DFT results

compound, space group, theory, result, observed
Cd2MgSSe2, Imm2, r²SCAN+rVV10, elastic shear modulus 16 GPa; Young's modulus E 44 GPa, -
Ir2Si3Y3, Cmcm, DFT (r2SCAN), mass density 8.03 g/cm^3; decomposition energy ΔE_d (compound minus competing phases) 9 meV atom⁻¹; cohesive energy 6.15 eV atom⁻¹; N(E_F) 0.45 per eV per atom, -
AgRhS2, P21/m, DFT (r2SCAN), volume 19.3 Å³ per atom, -
AgO4PZn, P63, DFT (r2SCAN), net magnetic moment μ 0.00 μB/atom, -
B36HfSc17(11-23) surface, R-3m, DFT (r2SCAN), surface energy per unit area 2.87 J m⁻², -
SiTe4Y5, I4/m, r²SCAN+rVV10, formation energy -1.51 eV atom⁻¹, -
zinc-blende SeZn, -, HISS, computed HISS band gap 2.85 eV; offset of the lowest direct gap above the band gap calculated with HISS 0.00 eV, band gap = 2.67 eV (zincblende)
Ag2CdSc, Fm-3m, DFT (r2SCAN), net magnetic moment μ 0.00 μB/atom, -